Calculated properties

[Buckingham (force field)] rutile TiO₂ (P4₂/mnm), (001)-plane biaxial strain: +1%, cell clamped out of plane: total energy per atom referenced to zero strain = 3.369 meV per atom, avg. in-plane stress (+ = tension) = 5.195 GPa
[rigid-ion Morse (force field)] alpha-quartz SiO2 (P3221), +2.4% biaxial strain in the (10-10) plane: total energy per atom referenced to zero strain = 4.371 meV per atom, avg. in-plane stress (+ = tension) = 2.177 GPa
[MACE-MPA-0 (machine-learned potential)] tetragonal Sr₂RuSnO₆ (I4/m), uniaxial ε_[001] = +1%, ε_⊥ = 0: total energy per atom referenced to zero strain = 0.991 meV per atom, applied uniaxial stress (σ > 0 for tension) = 2.372 GPa
[DFT (PBEsol)] orthorhombic Ag₃Cu₃Sn₂ (Pmm2), +2% (001) biaxial strain (remark: doubtful): total energy per atom referenced to zero strain = 3.895 meV per atom
[SevenNet-l3i5 (machine-learned potential)] alpha-Zn₃P₂, uniaxially strained by +1.6% along [100]: total energy per atom referenced to zero strain = 1.129 meV per atom, applied uniaxial stress (σ > 0 for tension) = 1.175 GPa
[DFT (PBE)] Na2BiSbO6 (R3), +1% biaxial strain in the (0001) plane: total energy per atom referenced to zero strain = 1.823 meV per atom, avg. in-plane stress (+ = tension) = 2.239 GPa
[Stillinger-Weber (force field)] monoclinic ordered HgSe₀.₂Te₀.₈ (Cm), +0.5% (001) biaxial strain: total energy per atom referenced to zero strain = 0.273 meV per atom, avg. in-plane stress (+ = tension) = 0.277 GPa
[PET-MAD-S 1.6 (machine-learned potential)] tetragonal ordered W₀.₅Mo₀.₅O₃ (P4mm), -1% (001) biaxial strain: total energy per atom referenced to zero strain = 3.146 meV per atom, avg. in-plane stress (+ = tension) = -3.551 GPa
[SevenNet-0 (machine-learned potential)] rhombohedral ordered ZnSe₀.₅Te₀.₅ (R3m), uniaxially strained by +1% along [0001]: total energy per atom referenced to zero strain = 0.533 meV per atom, applied uniaxial stress (σ > 0 for tension) = 0.642 GPa
[EAM (force field)] cubic Au₂Pb (Fd3̄m), -2% (001) biaxial strain: total energy per atom referenced to zero strain = 5.120 meV per atom, avg. in-plane stress (+ = tension) = -1.988 GPa
[PET-MAD-S 1.6 (machine-learned potential)] Chevrel-phase LiMo₆Se₈, -1.5% (0001) biaxial strain: total energy per atom referenced to zero strain = 1.595 meV per atom, avg. in-plane stress (+ = tension) = -0.846 GPa
[MACE-MPA-0 (machine-learned potential)] NbNiAl2 (I-4m2), +1% uniaxial strain along [100]: total energy per atom referenced to zero strain = 0.048 meV per atom, applied uniaxial stress (σ > 0 for tension) = 0.112 GPa